When TeSe3O in P1, #1 (-2% (010) biaxial strain) is calculated with DFT-PBEsol, the lowest optical phonon frequency at Γ (imaginary shown as negative) is 36.60 cm⁻¹.
When In4PbS3 in I4/mmm, #139 is calculated with PET-MAD-S 1.6 (machine-learned potential), the lowest optical phonon frequency at Γ (imaginary shown as negative) is -65.32 cm⁻¹.
We ran DFT-PBEsol on Hf4AuSnN2 in P-6m2 and found that its lowest optical phonon frequency at Γ (imaginary shown as negative) is 50.77 cm⁻¹, its ρph(300 K) in the ab plane is 25.06 μΩ cm, its c-axis electron-phonon resistivity at room temperature is 274.8 μΩ cm, its electron-phonon coupling constant λ is 0.485 and its mean free path of electrons at room temperature is 6.293 nm.
We ran EAM (force field) on Fe2Pd in Cmmm, #65 and found that its lowest optical phonon frequency at Γ (imaginary shown as negative) is 127.8 cm⁻¹.
We ran PET-OMat-S (machine-learned potential) on CaMoAsO6 in P312 and found that its lowest optical phonon frequency at Γ (imaginary shown as negative) is 138.0 cm⁻¹.
When B2NP in P3m1, #156 (at 8 GPa) is calculated with DFT-PBEsol, the lowest optical phonon frequency at Γ (imaginary shown as negative) is 262.3 cm⁻¹.
When Na2HfAs2 in P-3m1 is calculated with DFT-PBEsol, the lowest optical phonon frequency at Γ (imaginary shown as negative) is 98.83 cm⁻¹.
When TlSnI3 in R-3, #148 is calculated with DFT-PBEsol, the lowest optical phonon frequency at Γ (imaginary shown as negative) is 19.20 cm⁻¹.
We ran PET-OMat-S (machine-learned potential) on PtS in P42/mmc (-2.4% biaxial strain in the (110) plane, other dimensions held) and found that its lowest optical phonon frequency at Γ (imaginary shown as negative) is 113.9 cm⁻¹.
We ran DFT-PBEsol on Ca3MgO4 in Cmmm, #65 (uniaxial strain ∥ [001]: -0.8%) and found that its lowest optical phonon frequency at Γ (imaginary shown as negative) is 153.1 cm⁻¹, its relative permittivity εr (electronic contribution, averaged over directions) is 3.799 and its polarization-averaged long-wavelength refractive index is 1.949.
When Ta3Ir5 in Amm2, #38 (at 6 GPa) is calculated with DFT-r2SCAN, the lowest optical phonon frequency at Γ (imaginary shown as negative) is 85.22 cm⁻¹.
When VNbO5 in P4/nmm, #129 is calculated with HSE06+D3, the lowest optical phonon frequency at Γ (imaginary shown as negative) is 55.72 cm⁻¹.